Simulation summary

Task: estimate the r²SCAN result for Ba3Zn3Bi4 (R-3m).
Answer: computed band gap 0.00 eV

Task: estimate the r²SCAN result for SrNi3B3 (C2/m).
Answer: net moment 0.00 μB per atom

Q: What does r2SCAN+U give for CuCoScF7 (C2221)?
A: The density is 4.10 g/cm³ and the energy above competing phases is 44 meV/atom.

Task: estimate the r2SCAN+U result for sillenite Bi25FeO40 (P23) (remark: the magnetic order is undecided).
Answer: largest atomic moment 3.77 μB, magnetisation 0.05 T and lead of parallel spins over the best other order 0.0 meV per magnetic atom

Task: estimate the r2SCAN+U+rVV10 result for Sr2CoO3Br (P2_1/m).
Answer: shear modulus 32 GPa and Young's modulus 79 GPa

Task: estimate the r²SCAN result for TaVO3F4 (P3m1).
Answer: energy of formation -3.06 eV per atom

Q: What does r²SCAN give for the (113) Mn2Pd4As surface (P-4m2)?
A: The surface energy is 1.22 J/m².

Task: estimate the r2SCAN+U, by a search for non-collinear orders result for Fe2MoO5 (P2_1/m).
Answer: net moment with spins free to turn 0.00 μB per formula unit

Q: What does r²SCAN give for VWN3 (P3m1)?
A: The energy of formation is -0.71 eV per atom.

Task: estimate the r²SCAN result for NiPd3Cu2 (P4/mmm).
Answer: energy of formation -0.07 eV per atom

Q: What does a test of r2SCAN+U's magnetic order (no splitting calculated) give for SrCu3O4 (P4/mmm) (remark: not an altermagnet)?
A: The mean altermagnetic splitting in HSE06 is 0.000 eV.

Task: estimate the r²SCAN result for Mn3Ni14Be8Si3 (P4/mmm).
Answer: bulk modulus 193 GPa